formula; symmetry; method; bulk modulus B [GPa]
Mn4InGaC2; P-6m2; DFT (r2SCAN); 147
NiInSn3; C2/m; DFT (r2SCAN); 68
RhGeTe; P2_1/c; DFT (r2SCAN); 117
HfZrC; P3m1; DFT (r2SCAN); 136
AuGeP; R3m; DFT (r2SCAN); 77
Ta4CN3; Pm-3m; DFT (r2SCAN); 351
Ta3Mo4; R-3m; DFT (r2SCAN); 246
BaMg2AuZn; I4mm; DFT (r2SCAN); 42